{"compound": "Y2GeO5", "space_group": "C2/m", "method": "r2SCAN", "ΔHf [eV atom⁻¹]": -3.12}
{"compound": "tetragonal ScZr₂Te₂ (scandium zirconium telluride)", "space_group": "No. 107", "method": "r2SCAN+rVV10", "ΔHf [eV atom⁻¹]": -0.89}
{"compound": "hexagonal BaAlSi (barium aluminum silicide)", "space_group": "No. 187", "method": "vdW-DF3-opt2", "ΔHf [eV atom⁻¹]": -0.45}
{"compound": "cubic Sc₃AlO (scandium aluminum oxide)", "space_group": "No. 221", "method": "r2SCAN+rVV10", "ΔHf [eV atom⁻¹]": -1.59}
{"compound": "Li4ScZn12Al12", "space_group": "I-43m", "method": "r2SCAN", "ΔHf [eV atom⁻¹]": -0.15}
{"compound": "orthorhombic Ag1 Ca1 La1 S2 Se1", "space_group": "No. 44", "method": "r2SCAN", "ΔHf [eV atom⁻¹]": -1.81}
{"compound": "orthorhombic LiSrSb (lithium strontium antimonide)", "space_group": "No. 62", "method": "r2SCAN+rVV10", "ΔHf [eV atom⁻¹]": -1.14}
{"compound": "tetragonal Li-Zn-Al compound Li₄Zn₃Al", "space_group": "No. 115", "method": "r2SCAN", "ΔHf [eV atom⁻¹]": -0.23}